Calculated properties

tetragonal SnCdO2 (space group P4mm) / rev-vdW-DF2 / volume: 17 Å³/atom
MgGeO2 (space group P4/nmm) / SevenNet-l3i5 (machine-learned potential) (remark: doubtful: it includes the strain energy of another functional's geometry) / formation energy: -1.6 eV/atom